First-principles data

Crystal & Symmetry & Theory & Remark & Magnetic moment [μB per atom] & observed \\
\hline
rhombohedral Sc4SiTe3 & R-3m & r²SCAN & - & 0.00 & - \\
monoclinic Hf2Zr3N4 & C2/m & r²SCAN & - & 0.00 & - \\
FeP4 & C2221 & r2SCAN+rVV10 & - & 0.00 & - \\
CaGd2O4 & Fd-3m & r²SCAN & - & 0.00 & - \\
monoclinic SrGa2As2 & P2/m & r2SCAN+rVV10 & - & 0.00 & - \\
tetragonal TiTaN & P4/nmm & GGA-PBEsol & - & 0.00 & - \\
monoclinic Ag2CdSiSeS3 & Pc & r2SCAN+rVV10 & - & 0.00 & - \\
orthorhombic Ga2SnO4 & Ama2 & r²SCAN & - & 0.00 & - \\
monoclinic Ho3Pt4Al7 & C2/m & r²SCAN & 4f moments left out & 0.00 & - \\
orthorhombic Sc3Sb2Se & Immm & GGA-PBEsol & - & 0.00 & - \\
α-disodium disilicate & - & HSE06 & - & 0.00 & - \\
orthorhombic Mn3Rh13 & Amm2 & r²SCAN & - & 0.00 & - \\
trigonal La3Ga5SiO14 (LGS) & P3 & HSE06 & - & 0.00 & - \\
orthorhombic Sr7In3N2 & Cmmm & r²SCAN & - & 0.00 & - \\
orthorhombic GdNiC2 & Amm2 & r²SCAN & - & 0.00 & - \\
orthorhombic Tl2Cu3GaSe4 & C222 & r2SCAN+rVV10 & - & 0.00 & - \\
trigonal ordered Sn0.75Ge0.25O2 & P3221 & r²SCAN & - & 0.00 & - \\
Ti6C2N & P42/mnm & r²SCAN & - & 0.00 & - \\
orthorhombic NbW2B4 & Immm & r²SCAN & - & 0.00 & - \\
trigonal LaCoTeO6 & P-31c & r2SCAN+U & - & 0.00 & - \\
A-site-ordered perovskite YCu3Mn4O12 & Im-3 & r2SCAN+U & - & 0.50 & saturation moment per atom 0.47 μB (distorted perovskite, NaMn7O12 type, 4.2 K, magnetisation isotherms) \\
tetragonal SrNi2Ge2 & I4/mmm & r²SCAN & - & 0.00 & - \\
monoclinic La4Pd5Cu2 & P2/m & r²SCAN & - & 0.00 & - \\
rhombohedral Li5F2 & R-3m & r2SCAN+rVV10 & - & 0.00 & - \\
trigonal ErCuSe2 & P3m1 & r2SCANh & 4f moments left out & 0.00 & - \\
orthorhombic La3Sn4 & Cmcm & r²SCAN & - & 0.00 & - \\
tetragonal TmCuMo2O8 & I-4 & r²SCAN & 4f moments left out & 0.00 & - \\
monoclinic Cu4MnTe4 & C2/m & r2SCAN+U & - & 0.47 & - \\
ThAgSn2 & P4/mmm & r²SCAN & - & 0.00 & - \\
hexagonal K6CoS4 & P63mc & r²SCAN & - & 0.00 & - \\
CsCl-type TiRu & - & r²SCAN & - & 0.00 & - \\
trigonal BiInTe & P-3m1 & r2SCANh & - & 0.00 & - \\